DFT results

| compound | space group | system | theory | remark | result |
|---|---|---|---|---|---|
| SnGeSe2 | P21/c | neutral Ge-on-Se antisite (next to 2 Ge and 1 Sn), 32-atom cell, from the pure elements | vdW-DF2 | doubtful: it includes the strain energy of another functional's geometry | formation enthalpy 2.17 eV |
| LiCaCl$_{3}$ | R3c | Sr substitutional on Ca, sublattice concentration 1/6 | HSE06 hybrid DFT | - | lattice constant a 6.737 Å; lattice parameter c 18.39 Å; ⟨d⟩ from the doped site to its 6 NNs 2.883 Å; ΔV$_{atom}$/V$_{atom}$ 1.655 % |
| (11$\bar{2}$0) SrRh$_{2}$O$_{6}$ surface | P$\bar{3}$1m | 10.4 Å slab | HSE06 hybrid DFT | doubtful: the cells may be in different spin or electronic states, so their differences needn't come from the stated change | largest local spin magnetic moment μ$_{spin}$ 0.713 Bohr magnetons |
| (001) MgIn$_{8}$ surface | I4/mmm | 9.8 Å slab | WC | - | work function φ 3.94 eV |
| (110) ZrIrCuAl surface | F$\bar{4}$3m | 8.9 Å slab | HSEsol | - | work function φ 3.95 eV |
| ordered In$_{3}$Se$_{0.5}$S$_{0.5}$ | P2/m | - | HSE06 hybrid DFT | - | volume per atom 26.3 Å³ per atom |
| LaNiRuGe2 | F222 | - | SevenNet-0 (machine-learned potential) | - | modulus of rigidity (Hill average) 31.52 GPa; Young's modulus (Voigt–Reuss–Hill average) 86.09 GPa; single-crystal elastic constant C11 160.2 GPa; single-crystal elastic constant C12 88.08 GPa; single-crystal elastic constant C13 87.49 GPa; single-crystal elastic constant C33 124.3 GPa |
| ordered Mg$_{0.8}$Cd$_{0.2}$Te | Cm | neutral Mg vacancy (site 4 of 4), 30 atoms per supercell, pure elements as reference | SOGGA | - | formation enthalpy 3.75 eV |